Au6ZnSn2 (Cmmm); r2SCAN; unscreened free-carrier plasma energy ħω_p: 5.55 eV; minimum Drude plasma frequency over polarization directions: 5.45 eV; lowest volume plasmon energy Ep: 10.06 eV; localized surface plasmon resonance quality factor −ε1/ε2 at 633 nm: 1.1; opaque-surface solar absorptance α_sol: 22 %; daylight transmittance of a 10 nm film: 22 %
orthorhombic AsPd₅Zn₂ (#55); r2SCAN; unscreened free-carrier plasma energy ħω_p: 3.40 eV; minimum Drude plasma frequency over polarization directions: 2.76 eV; localized surface plasmon resonance quality factor −ε1/ε2 at 633 nm: 0.28; opaque-surface solar absorptance α_sol: 39 %; daylight transmittance of a 10 nm film: 24 %; hyperbolic spectral bandwidth Δ(ħω): 0.00 eV
SrAuGa2Al (Imm2); r2SCAN; unscreened free-carrier plasma energy ħω_p: 5.64 eV; minimum Drude plasma frequency over polarization directions: 5.25 eV; lowest volume plasmon energy Ep: 13.14 eV; localized surface plasmon resonance quality factor −ε1/ε2 at 633 nm: 0.29; opaque-surface solar absorptance α_sol: 38 %; daylight transmittance of a 10 nm film: 23 %
tetragonal CeMgP₂Pd₅ (#123); r2SCAN; unscreened free-carrier plasma energy ħω_p: 3.17 eV; minimum Drude plasma frequency over polarization directions: 2.64 eV; lowest volume plasmon energy Ep: 13.37 eV; localized surface plasmon resonance quality factor −ε1/ε2 at 633 nm: 0.43; opaque-surface solar absorptance α_sol: 40 %; daylight transmittance of a 10 nm film: 25 %